Q: What does HSE06 give for the H–N complex (H_i–N_O) in A-type La2O3 (remark: N_O–H_i(+5) may not be converged; the host may rearrange around N_O–H_i(+2))?
A: The ε(5+/2+) − E_v is 1.53 eV and the E_c − ε(5+/2+) is 3.78 eV.

Task: estimate the HSE06 result for substitutional B on the C site (BC) in 27R-SiC (R3m) (3a (0, 0, 0.03)).
Answer: ε(+/0) − E_v 0.06 eV, E_c − ε(+/0) 2.86 eV, ε(0/-) − E_v 0.88 eV and E_c − ε(0/-) 2.04 eV
In the lab, SiC (6H, P63mc) shows a defect level above the valence band of 0.27 eV (for B, acceptor, hexagonal site) and a defect level above the valence band of 390 meV (for B, 300 K, acceptor).

Task: estimate the HSE06 result for C on O's site next to Ge on Zr's site in monoclinic ZrO2 (P21/c) (remark: some electrons of C_O–Ge_Zr(-4) may be the host's own).
Answer: ε(2-/4-) − E_v 4.83 eV and E_c − ε(2-/4-) 0.37 eV

Task: estimate the r²SCAN+rVV10 with HSE06 band edges result for substitutional Cr on the Cu site (CrCu) in AgCuCdGeSe4 (I-4) (remark: further charges may be stable).
Answer: ε(+/0) − E_v 0.75 eV and E_c − ε(+/0) 0.06 eV

Q: What does DD-RSH-CAM give for interstitial H in Sr6SeS5 (C2/m)?
A: The ε(+/-) − E_v is 2.66 eV and the E_c − ε(+/-) is 1.49 eV.

Q: What does HSE06 give for Sn on Ga's site in Cu3Ga3SiSe8 (P-4) (site 2g at 0 0.5 0.74)?
A: The ε(+/0) − E_v is 1.39 eV, the E_c − ε(+/0) is 0.59 eV, the ε(0/-) − E_v is 1.64 eV and the E_c − ε(0/-) is 0.35 eV.

Task: estimate the DD-RSH-CAM result for a Ca self-interstitial (Ca_i) in ordered Sr0.25Ca0.75Te (Cmmm) (remark: further charges may be stable).
Answer: ε(2+/+) − E_v 2.59 eV, E_c − ε(2+/+) 0.17 eV, ε(+/0) − E_v 2.71 eV and E_c − ε(+/0) 0.04 eV

Task: estimate the r²SCAN with HSE06 band edges result for a Zn self-interstitial (Zn_i) in SrZn2As2 (P-3m1).
Answer: ε(2+/+) − E_v 0.39 eV, E_c − ε(2+/+) 0.76 eV, ε(+/0) − E_v 0.74 eV and E_c − ε(+/0) 0.40 eV

Q: What does r²SCAN+rVV10 with HSE06 band edges give for a vacant Sn site (VSn) in HfSnS3 (Pnma) (remark: further charges may be stable)?
A: The ε(2+/0) − E_v is 0.08 eV, the E_c − ε(2+/0) is 1.59 eV, the ε(0/2-) − E_v is 0.44 eV and the E_c − ε(0/2-) is 1.23 eV.

Q: What does r²SCAN with HSE06 band edges give for N on S's site in Cu2ZnSiSe2S2 (C2) (remark: further charges may be stable)?
A: The ε(0/-) − E_v is 0.59 eV and the E_c − ε(0/-) is 1.47 eV.

Q: What does r²SCAN with HSE06 band edges give for substitutional Ni on the Ti site (NiTi) in PdTiO4 (I41md) (remark: further charges may be stable)?
A: The ε(0/-) − E_v is 1.26 eV, the E_c − ε(0/-) is 0.90 eV, the ε(-/2-) − E_v is 1.42 eV and the E_c − ε(-/2-) is 0.74 eV.

Task: estimate the r²SCAN+rVV10 with HSE06 band edges result for substitutional S on the P site (SP) in GeP2 (Pbam) (Wyckoff position 4g (0.16, 0.3, 0)).
Answer: ε(+/-) − E_v 1.47 eV and E_c − ε(+/-) 0.17 eV

Task: estimate the r²SCAN+rVV10 with HSE06 band edges result for substitutional Cl on the S site (ClS) in RbYS2 (R-3m).
Answer: ε(+/0) − E_v 3.20 eV and E_c − ε(+/0) 0.07 eV

Task: estimate the r²SCAN with HSE06 band edges result for a vanadium self-interstitial in tetragonal scheelite BiVO4 (remark: further charges may be stable).
Answer: ε(5+/3+) − E_v 1.40 eV, E_c − ε(5+/3+) 1.89 eV, ε(3+/2+) − E_v 2.12 eV, E_c − ε(3+/2+) 1.17 eV, ε(2+/+) − E_v 2.43 eV and E_c − ε(2+/+) 0.86 eV

Q: What does r²SCAN with HSE06 band edges give for a vacant La site (VLa) in BaLa2ZnO5 (I4/mcm) (remark: further charges may be stable)?
A: The ε(+/0) − E_v is 0.64 eV, the E_c − ε(+/0) is 4.01 eV, the ε(2-/3-) − E_v is 1.13 eV and the E_c − ε(2-/3-) is 3.52 eV.

Task: estimate the r²SCAN+rVV10 with HSE06 band edges result for a vacant As site (VAs) in GeSi2As3 (C2/m) (atomic position 4i: 0.34, 0, 0.95) (remark: further charges may be stable).
Answer: ε(0/-) − E_v 0.15 eV, E_c − ε(0/-) 1.10 eV, ε(-/2-) − E_v 1.21 eV and E_c − ε(-/2-) 0.04 eV